crystal	symmetry	system	method	result
La4RhAu2In	R-3m, #166	at 1.5 GPa	r²SCAN	unit-cell parameter a 5.319 angstrom; lattice parameter c 25.58 angstrom; crystal density 9.279 g/cm^3; average nearest-neighbor distance 3.062 angstrom; min. La–1NN distance 2.857 angstrom; first-shell La bond distance (max.) 3.672 angstrom
Na2CuSbS4	Fmm2, #42	-	r²SCAN	unit-cell parameter a 7.732 angstrom; b 7.740 angstrom; lattice parameter c 12.98 angstrom; crystal density 3.075 g/cm^3; average nearest-neighbor distance 2.432 angstrom